Calculated properties

- IGZO in P2/m, nearest-neighbor Mg_Zn–V_Zn pair, Ga and Zn ordered in rows, charge -1, spin 1/2, about C1 symmetry, nucleus: O with 2 Ga at 1.87 to 2.15 Å and 2 Zn at 2.00 to 2.03 Å, 2.53 Å from the atom with the most spin: HSE06 (remark: this charge is never the stable one) p-orbital spin population in the atom's PAW sphere 0.066 electrons
- amorphous indium-zinc oxide (1:3 In:Zn), O atom (bonded to 2 In and 2 Zn at 1.99 to 2.46 Å), defect-free quenched configuration #2: r²SCAN with semicore states (remark: such values missed their lab check; a learned potential made the glass) ¹⁷O quadrupole coupling constant (C_Q) 1.64 MHz
- clean Cu(111), reaction [C4H9S]* + HfCp(NMe2)3 → NMe2* + [C4H9S]Hf(C5H5)(NMe2)2* (HfCp(NMe2)3 = (cyclopentadienyl)tris(dimethylamido)hafnium) at a full inhibitor layer of diethyl sulfide (bound by Et2S → C4H9S* + ½ H2; 2.7 per nm²), supercell area of 1.48 nm²: optB88-vdW//r²SCAN+rVV10 (remark: not checked against measurements; an unconfirmed saddle) ETS relative to the separated reactants 1.22 eV, energy barrier with respect to the adsorbed state 2.16 eV
- gaseous SnMeI3, name: triiodo(methyl)tin: CCSD(T)//ωB97X-D3(BJ) (remark: not checked against measurements; probably a little low, as the bonds to iodine come out too short) EA_vert 0.88 eV, vertical electron detachment energy of the anion 2.77 eV
- reaction Al(CH3)(Cp)* → Al(Cp)* + CH3* on Al/Rh-terminated RhAl(110): r²SCAN+rVV10//rev-vdW-DF2 (remark: this method puts whole depositions too far uphill) reaction energy with each species adsorbed separately 0.21 eV
- clean (001) face of HfO₂ in the monoclinic phase, surface Hf atom (bonded to 5 O, and to Cl of the adsorbate; 0.9 Å below the adsorbate-free surface's top heavy atom; one of 2 alike) beside reacted TiCl4 (split into Cl3Ti (on Hf and O) and Cl (on Hf)), coverage 0.95 × 10¹⁴ cm⁻²: r²SCAN+rVV10 (remark: the surface is metastable, as it has a lower form; other products may be lower) min. Hf-O bond distance 1.88 Å, max. Hf-O bond distance 2.44 Å, surface–adsorbate Hf–Cl bond length 2.69 Å
- molybdenum in Im-3m, freestanding 4.01 nm (110) film, number of atomic layers N = 18: RPBE on rescaled r²SCAN geometries (remark: this method missed its lab check on elements' work functions) workfunction ϕ 4.40 eV
- monoclinic (P21/c) ZrO2 with La on 3.12% of the cation sites, Al on 3.12% of the cation sites and compensating vacancies on 1.56% of the O sites, stress-free, one quasi-random Zr30LaAlO63 cell: r²SCAN+rVV10 effective number of nearest neighbors of La 5.9, mean bond length at La sites 2.367 Å, effective number of nearest neighbors of Zr 6.6, mean bond length at Zr sites 2.137 Å, effective number of nearest neighbors of Al 5.5, mean bond length at Al sites 1.963 Å